{"formula": "ordered AlP0.5Sb0.5", "sg": "P-4m2, #115", "case": "neutral v(Sb), supercell size: 32 atoms, reference: pure elements", "xc": "PBE", "formation energy E_f [eV]": 2.3}
{"formula": "spinel Lu2CdS4", "case": "neutral v(Lu), supercell size: 28 atoms, reference: pure elements", "xc": "PET-OMat-S (machine-learned potential)", "formation energy E_f [eV]": 9.1}
{"formula": "Cd6SSe5", "sg": "P3m1, #156", "case": "neutral v(Cd) (site 6 of 6), supercell size: 36 atoms, reference: pure elements", "xc": "PBEsol", "formation energy E_f [eV]": 3.4}
{"formula": "ordered Hf0.5Zr1.5NbN3", "sg": "P-6m2, #187", "case": "neutral v(Zr) (site 1 of 2), supercell size: 48 atoms, reference: pure elements", "xc": "PBEsol", "formation energy E_f [eV]": 3.2}
{"formula": "marcasite-type RuSb2", "case": "neutral v(Sb), Sb-rich chemical potentials, 24 atoms per supercell, biaxial ε∥ = -2.4% in (001)", "xc": "PBEsol", "remark": "doubtful: it includes the strain energy of another functional's geometry", "formation energy E_f [eV]": 3.4}
{"formula": "ZrSi2-type HfSi2", "case": "neutral v(Si) (next to 6 Hf and 2 Si), 30-atom supercell, Hf-rich conditions", "xc": "PBEsol", "formation energy E_f [eV]": 0.1}
{"formula": "MoP", "sg": "P6_3/mmc, #194", "case": "neutral P(Mo) (site 2 of 2), 32-atom supercell, Mo-rich conditions", "xc": "MACE-MPA-0 (machine-learned potential)", "formation energy E_f [eV]": 4.8}
{"formula": "LaRu2Si2", "sg": "I4/mmm", "case": "neutral La vacancy, 25-atom cell, from the pure elements", "xc": "PBEsol", "formation energy E_f [eV]": 5.2}
{"formula": "Al8C3Si3", "sg": "P1", "case": "neutral Si interstitial, 28-atom cell, from the pure elements", "xc": "PBEsol", "formation energy E_f [eV]": 0.6}
{"formula": "Mg5ZnO6", "sg": "P-6m2, #187", "case": "neutral v(O) (site 4 of 4), supercell size: 36 atoms, reference: pure elements", "xc": "revTPSS", "remark": "doubtful: it includes the strain energy of another functional's geometry", "formation energy E_f [eV]": 4.5}
{"formula": "Cd3Zn3S5Se", "sg": "P3m1, #156", "case": "neutral v(S) (site 3 of 5), supercell size: 36 atoms, reference: pure elements", "xc": "PBEsol", "formation energy E_f [eV]": 3.1}
{"formula": "half-Heusler ZrPdSn", "case": "neutral O(i), supercell size: 24 atoms, reference: pure elements", "xc": "r2SCAN", "formation energy E_f [eV]": -1.2}
{"formula": "Ga5AlSb6", "sg": "P2, #3", "case": "neutral Sb(Ga) (site 1 of 3), supercell size: 24 atoms, reference: pure elements", "xc": "LAK", "remark": "doubtful: it includes the strain energy of another functional's geometry", "formation energy E_f [eV]": 2.5}
{"formula": "Fe", "sg": "I4/mmm, #139", "case": "neutral H(i), supercell size: 32 atoms, reference: pure elements", "xc": "PET-OMat-S (machine-learned potential)", "remark": "doubtful", "formation energy E_f [eV]": 0.2}
{"formula": "VCrP2Se8", "sg": "P1, #1", "case": "neutral Cr(P), supercell size: 36 atoms, reference: pure elements", "xc": "r2SCAN+rVV10", "formation energy E_f [eV]": -0.5}
{"formula": "ordered Hf0.75Zr0.25O2", "sg": "P2/m, #10", "case": "neutral v(Hf) (site 1 of 2), supercell size: 24 atoms, reference: pure elements", "xc": "PET-OMat-S (machine-learned potential)", "formation energy E_f [eV]": 17.0}
{"formula": "ordered Ge0.75Si0.25", "sg": "P3m1, #156", "case": "neutral Si(Ge) (site 3 of 6), 32-atom supercell, Si-rich conditions", "xc": "RPBE", "remark": "doubtful: it includes the strain energy of another functional's geometry", "formation energy E_f [eV]": 0.0}
{"formula": "In2GaAlP4", "sg": "R3m", "case": "neutral Ga-on-In antisite (site 2 of 2), 32-atom cell, from the pure elements", "xc": "SevenNet-l3i5 (machine-learned potential)", "formation energy E_f [eV]": -0.5}
{"formula": "ordered Ta0.5Nb0.5PO5", "sg": "P4mm, #99", "case": "neutral Ta(P), supercell size: 28 atoms, reference: pure elements", "xc": "LDA", "remark": "doubtful: it includes the strain energy of another functional's geometry", "formation energy E_f [eV]": -1.5}
{"formula": "ordered AlP0.8As0.2", "sg": "Cm, #8", "case": "neutral v(P) (site 1 of 2), supercell size: 30 atoms, reference: pure elements", "xc": "PBE", "remark": "doubtful: it includes the strain energy of another functional's geometry", "formation energy E_f [eV]": 4.1}
{"formula": "ordered In0.5Al0.5Sb", "sg": "Pmn2_1, #31", "case": "neutral In(Al), supercell size: 32 atoms, reference: pure elements", "xc": "PET-OMat-S (machine-learned potential)", "formation energy E_f [eV]": 0.0}
{"formula": "B2 MgAu", "sg": "Pm-3m, #221", "case": "neutral Au(Mg), 32-atom supercell, Mg-rich conditions", "xc": "revPBE", "formation energy E_f [eV]": 2.2}
{"formula": "Ca3P2O8", "sg": "R-3m", "case": "neutral O vacancy (2-fold site), 52-atom cell, from the pure elements", "xc": "PBEsol", "formation energy E_f [eV]": 4.8}
{"formula": "WSSe", "sg": "P-3m1", "case": "neutral S vacancy, 24-atom cell, from the pure elements", "xc": "PET-OMat-S+D3(BJ) (machine-learned potential)", "formation energy E_f [eV]": 3.8}
{"formula": "rocksalt CdO", "case": "neutral v(Cd), 32-atom supercell, Cd-rich conditions", "xc": "PBE", "remark": "doubtful", "formation energy E_f [eV]": 3.7}
{"formula": "BiSb3Se2Te4", "sg": "Cm, #8", "case": "neutral v(Te) (site 4 of 4), supercell size: 30 atoms, reference: pure elements", "xc": "PBE+D3(BJ)", "formation energy E_f [eV]": 1.7}
{"formula": "AlP", "sg": "Imm2", "case": "neutral O interstitial, under -1% of biaxial strain in the (110) plane, 32-atom cell, Al-rich", "xc": "r2SCAN", "remark": "doubtful: it includes the strain energy of another functional's geometry", "formation energy E_f [eV]": -1.8}
{"formula": "PdNiGeSi", "sg": "P2_1/m, #11", "case": "neutral Ge(Pd), supercell size: 32 atoms, reference: pure elements", "xc": "PET-OMat-S (machine-learned potential)", "formation energy E_f [eV]": 2.2}
{"formula": "CeCo2Si2", "sg": "I4/mmm, #139", "case": "neutral v(Si), supercell size: 25 atoms, reference: pure elements", "xc": "r2SCAN", "formation energy E_f [eV]": 3.5}
{"formula": "C49 ZrSi2", "case": "neutral B(i), 30-atom supercell, Si-rich conditions", "xc": "PBE", "formation energy E_f [eV]": 2.5}
{"formula": "CaZnBiF", "sg": "P4/nmm, #129", "case": "neutral H(i), supercell size: 32 atoms, reference: pure elements", "xc": "PET-OMAD-S (machine-learned potential)", "formation energy E_f [eV]": 0.6}
{"formula": "ordered Hf0.5Zr0.5O2", "sg": "P-4m2, #115", "case": "neutral v(Hf), supercell size: 24 atoms, reference: pure elements", "xc": "SCAN", "remark": "doubtful: it includes the strain energy of another functional's geometry", "formation energy E_f [eV]": 16.8}